Calculated properties

| formula | space group | method | remark | result |
|---|---|---|---|---|
| Sn3SiO8 | Cmmm | optB86b-vdW | doubtful: it includes the strain energy of another functional's geometry | formation energy per atom -2.08 eV per atom |
| MgNiO2 | R-3m | PBEsol | - | mean atomic volume 9.1 Å³ per atom |